compound, space group, system, functional, remark, result, measured
TiWRu₂, Cmcm, -, r²SCAN, -, average DOS within approximately ±0.2 eV of the Fermi level 0.892 states/eV per atom, -
V₆Mo₃Al₂Zn, Immm, -, MACE-MPA-0 (machine-learned potential), -, shear sound speed (polycrystalline) 3.010 km/s; θ_D from the mean sound velocity 416.8 K, -
Ni₆GaAs, P4/mmm, -, rev-vdW-DF2, -, average volume per atom 11.3 Å3/atom, -
scandium sesquisulfide, Pnma, -, r²SCAN, -, average volume per atom 18.6 Å3/atom, -
CdGaSbTe, R3m, (0001)-plane biaxial strain: +0.75%, optB88-vdW, -, strain energy 0.945 meV/atom; average in-plane stress (tensile positive) 0.542 GPa, -
ZrTiSi₂O₈, C222, -, r2SCAN+D3(BJ)-ATM, -, calculated band-gap energy 2.70 eV, -
TaTiB4, Pmma, 2 + 2 superlattice, GGA-PBEsol, -, average volume per atom 8.7 Å3/atom, -
Au₂SnSb, R-3m, (11-20)-plane biaxial strain: +1.5%, PET-OMat-S (machine-learned potential), -, average volume per atom 23.9 Å3/atom, -
GeSi₃C₃Sn, Cm, -, HSE, -, hole eff. mass (directional harmonic avg.) 0.316 m_0, -
BaPb₂F₆, Immm, under 7.5 GPa pressure, GGA-PBEsol, -, static dielectric constant κ 14.4, -
Na₂CaGeCl₆, R3, -, r²SCAN, -, hole eff. mass (directional harmonic avg.) 2.962 m_0, -
In₅AlNP₅, Cm, -, GGA-PBEsol, -, θ_D from the mean sound velocity 317.4 K, -
B27 titanium monosilicide, -, (100)-plane biaxial strain: +1.6%, HSE, -, calculated band-gap energy 0.00 eV, "unstrained TiSi (Pnma): band gap 0 eV (metallic, no gap)"
Al₈Sb₅As₃, R3, -, PET-OMAD-S+D3(BJ) (machine-learned potential), -, G_VRH 24.90 GPa; Young's modulus (Voigt–Reuss–Hill average) 65.30 GPa; Γ-point frequency of the computational cell's topmost phonon branch 332.5 cm^-1; mixing energy relative to AlAs and AlSb in the Pa-3 structure 19.73 meV/atom; Voigt-Reuss-Hill Poisson ratio ν_VRH 0.311; Vickers hardness (empirical model) 3.761 GPa, -
Po₃SeS₅, P1, -, optB86b-vdW, doubtful: it includes the strain energy of another functional's geometry, mixing energy relative to PoSe₂ and PoS₂ in the C2/m structure 4.722 meV/atom, -
HfMoSi₄C₆, Pmm2, -, HSE12s, -, calculated band-gap energy 0.00 eV, -
AlIn₃Ge₂S₂, C2, -, evGW@r2SCAN, -, calculated lowest direct bandgap 1.230 eV, -
CaCu2Sn2, C2/m, -1% uniaxial strain along [001], HSE, -, wavenumber of the lowest-lying optical phonon at the Brillouin zone centre (negative if imaginary) 96.43 cm^-1, -
AlB₂N₃, I-4m2, (001)-plane biaxial strain: +1%, PET-OMat-S (machine-learned potential), -, average volume per atom 7.5 Å3/atom, -
L12 Mn₃Pt, Pm-3m, -, PBEsol+DMFT, -, maximum PM-phase persistent d-shell moment 3.771 Bohr magnetons; largest instantaneous d-shell magnetic moment 3.888 Bohr magnetons, -
ZnLaPtAu, R3m, -, r²SCAN, -, "ρ_calc 11.53 g/cc; mean NN distance 2.770 angstrom; length of lattice vector a 4.448 angstrom; cell parameter along the c axis 15.04 angstrom; ⟨d_NN⟩ (Zn site, 6-fold coordination) 2.667 angstrom", -
MgZnO₂, P4/nmm, uniaxially strained by +1.5% along [100], r²SCAN, -, average volume per atom 9.6 Å3/atom, -
HfTiSe₂Te₂, P-3m1, "under uniaxial strain of +1.5% in the [11-20] direction, other dimensions fixed", r2SCAN+D3(BJ), without LO-TO splitting, maximum zone-center phonon frequency (no LO-TO splitting) 268 cm^-1, -
LiAg₃In₂Cl₆, C2, -, r²SCAN, doubtful: the cell and its end members may not have kept one structure, mixing energy relative to Li₂InCl₃ and Ag₂InCl₃ in the Immm structure 4.219 meV/atom, -
ScIn₂N₃, Immm, -, RPA@r2SCAN, -, ΔH_f -0.59 eV atom⁻¹, -
Hg₃Zn₂Te₅, R3m, -, LDA, -, average volume per atom 31.3 Å3/atom, -
YScPdCu, F-43m, -, MS1, -, calculated band-gap energy 0.00 eV, -
WV₂Cr, P4mm, -, HSE, -, calculated band-gap energy 0.00 eV, -
CuAl2-type Ta₂Ni, I4/mcm, -, r²SCAN, -, ρ_ph(300 K) in the ab plane 48.81 micro-ohm cm; phonon contribution to the c-axis resistivity at 300 K 30.96 micro-ohm cm; EPC constant λ 0.565; electron mean free path at 300 K 3.023 nm, -
Ba₂CoAgC, P4/mmm, under 6 GPa pressure, HSE, without LO-TO splitting, maximum zone-center phonon frequency (no LO-TO splitting) 702 cm^-1, -
KInH₂, Cmcm, -, rSCAN, -, average volume per atom 21.6 Å3/atom, -
Ta5Ru, C2/m, -, GGA-PBEsol, -, θ_D from the mean sound velocity 307.2 K, -